Simulation summary

monoclinic HfO2 (space group P21/c), W on Hf's site next to a vacancy of O, charge -1, spin 3/2, on the O site with 3 Hf at a mean 2.08 Å, about C1 symmetry, nucleus: Hf with 7 O at 2.05 to 2.25 Å, 3.31 Å from the atom with the most spin | HSE06 (remark: hardly checked against measurements for such a metal; the isotropic part lacks core polarization) | ¹⁷⁷Hf principal hyperfine coupling constant (smallest in magnitude): 4.84 MHz | ¹⁷⁷Hf A-tensor eigenvalue of intermediate magnitude: 5.15 MHz | hafnium-177 hyperfine interaction tensor eigenvalue farthest from zero: 5.45 MHz
HZO (space group #7), (Y_Hf–Ta_Hf) defect complex, polar orthorhombic phase, Hf and Zr in alternate (001) planes, charge +1, spin 1/2, about C1 symmetry, nucleus: Hf with 7 O at 2.03 to 2.22 Å, 2.21 Å from the atom with the most spin | HSE06 (remark: a lower, rearranged state exists; the isotropic part lacks core polarization) | ¹⁷⁷Hf principal hyperfine coupling constant (smallest in magnitude): -21.0 MHz | ¹⁷⁷Hf A-tensor eigenvalue of intermediate magnitude: -22.4 MHz | hafnium-177 hyperfine interaction tensor eigenvalue farthest from zero: -23.9 MHz